Computed values

[rev-vdW-DF2] Ge (001) (2×1 phase, H-capped elsewhere), band of the antisymmetric Ge-H stretch of GeH3 bonded to Ge (4 modes per cell) at the reacting site after the step Ge2H6(g) → GeH3* + GeH3* (at the two atoms of one dimer (bare Ge and bare Ge)), 2.6 nm² cell (remark: the product may have lower forms): intensity-weighted ⟨ν̃_harm⟩ = 2064 cm⁻¹
[HSE06 on r2SCAN geometries] a-InGaO (In:Ga = 2:1), O atom (bonded to 2 In and 1 Ga; 3.89 Å from the defect) at an O vacancy holding one H (charge -1; as H on metal; the missing O was bonded to 2 In and 2 Ga; nearest metals In at 1.9 Å, Ga at 2.1 Å, In at 2.2 Å, Ga at 2.3 Å and Ga at 3.4 Å) (remark: such values missed their lab check; a learned potential made the glass; it may ionize in a larger cell; metals trap two of the electrons, and in HSE06 such forms are almost never as stable as charge +1; includes a lasting rearrangement of the glass): ¹⁷O C_Q = -3.84 MHz
[harmonic transition-state theory on r2SCAN+rVV10//rev-vdW-DF2] the reaction CH3CH2I* → C2H5* + I* on Ru(0001) precovered with 11.8 F per nm², 1.02 nm² cell (remark: the same calculation in rev-vdW-DF2 missed its lab check on clean surfaces' barriers; the barrier may be far too high, as the path may not begin at the reactant's lowest pose; only an estimate, as no saddle converged): log10 k_fwd (s⁻¹) at 200 °C = -5.8, log10 k_fwd (s⁻¹) at 300 °C = -2.6, log10 k_fwd (s⁻¹) at 400 °C = -0.3, log10 of the reactive uptake coefficient at 300 °C, excluding site blocking by the layer = -7.4
[PBE0-D3(BJ)/SMD//B3LYP-D4] the aqueous reaction HF + Hf(OH)3(NHHf(OH)3) → Hf(OH)3(NH2) + HfF(OH)3, undissociated molecules at 1 mol/L in pure water, no explicit solvent (remark: checked against only a few measurements; the continuum hydrates HF too weakly): reaction free energy at 25 °C = -113.5 kJ mol⁻¹
[r2SCAN-D4/SMD//B3LYP-D4] the aqueous cleavage of the Si-N bond of Si(NH2)3-NHSi(CH3)3 (a cluster model of SiCN) by water (helped by H3PO4), 3 further explicit waters, etchant at 1 mol/L, associative path (remark: this method missed its lab check; the change with temperature is unreliable; probably overstates the barrier, as another protonated group would leave first; another of the molecules may react from a side branch more easily; rough, as its top isn't a saddle; ωB97M-V's Si-N barriers are far below those from measured etch rates): base-10 logarithm of the per-bond Eyring rate in s⁻¹ at 80 °C and an etchant concentration of 1 mol L⁻¹ = 6.8, base-10 logarithm of the per-bond Eyring rate in s⁻¹ at 160 °C and an etchant concentration of 1 mol L⁻¹ = 8.3
[HSE06 on r2SCAN geometries] Ga2O3 with an amorphous structure, O atom (bonded to 2 Ga; to 3 Ga without the defect; 2.88 Å from the defect) at an O vacancy holding one H (charge -1; as H on metal; the missing O was bonded to 3 Ga; nearest metals Ga at 1.5 Å, Ga at 1.8 Å, Ga at 2.2 Å, Ga at 3.3 Å and Ga at 3.4 Å) (remark: such values missed their lab check; a learned potential made the glass; metals trap two of the electrons): ¹⁷O C_Q = 5.94 MHz
[rev-vdW-DF2] surface reaction SiHCl3* → SiCl3* + H* over NiSi(111) (Ni/Si termination) at a Me-amd coverage of 1.9 per nm², 1.54 nm² cell, Me-amd: N,N'-dimethylacetamidinate (remark: this method missed its lab check on clean surfaces' barriers; the layer rearranges into a higher form than its reference, and a lower one may exist; the search may have missed a lower arrangement of the layer; the clean surface's cell may differ in width): ΔETS relative to the clean surface (gas-phase reference for both) = 0.03 eV
[PBEsol] interstitial B at the Σ11 (113)[1-10] symmetric tilt grain boundary in fluorite CoSi2, 1.07 solute atoms per nm² (remark: not checked against measurements; the solute's site lies off the boundary plane): segregation energy from the same sort of site in bulk CoSi2 (negative if bound) at the most stable site = 0.00 eV